{"compound": "RhAuPb4(100) surface", "space_group": "I422", "system": "10.7 Å thin film", "method": "GGA-PBE", "work function Φ [eV]": 3.80}